{"formula": "(11-20)-oriented ZnLaPS surface", "sg": "#166", "case": "10.8 Å thick layer", "xc": "PBEsol", "CBM depth below vacuum [eV]": 3.13}
{"formula": "(100)-oriented Al3Ga2InP6 surface", "sg": "#5", "case": "11.7 Å thick layer", "xc": "PBEsol", "CBM depth below vacuum [eV]": 4.45}